| crystal | symmetry | case | theory | result |
|---|---|---|---|---|
| TiC | P63/mmc | - | r2SCAN, harmonic | lowest zone-center optical phonon frequency from r2SCAN (imaginary modes shown as negative) 94 cm^-1; highest optical phonon frequency at the Gamma point calculated with r2SCAN without LO/TO splitting 716 cm^-1; softest cell-doubling zone-boundary phonon in r2SCAN (imaginary frequencies given as negative) 65 cm^-1; largest imaginary phonon frequency (r2SCAN, given as negative, 0 if none) 0 cm^-1; maximum phonon frequency (r2SCAN) 716 cm^-1; mean phonon wavenumber at the r²SCAN level 417 cm^-1 |
| Li2Cu6Ti3GeO12 | P-1 | - | r2SCAN+U | volume per atom 11 Å³/atom |
| TcBr3 | Pmmn | (010) surface | r2SCAN+rVV10 | surface energy γ 0.1 J/m2 |
| Ti6ZnN4 | Cmcm, No. 63 | - | r2SCAN | calculated Eg 0.0 eV |
| FeCa2H6 | Fm-3m, No. 225 | - | r2SCAN | bulk elastic modulus 63 GPa |
| ZnAg2O2 | P2_1/c, No. 14 | - | strained cells' levels (r2SCAN, without spin-orbit coupling) | CBM deformation potential E_def 3.7 eV |
| GeIrSe | Pbca, No. 61 | - | r2SCAN+rVV10 | shear modulus G 94 GPa; Young's modulus 235 GPa |
| AlLaN2 | P2_1/c, No. 14 | - | HSEsol | formation energy per atom -1.5 eV per atom |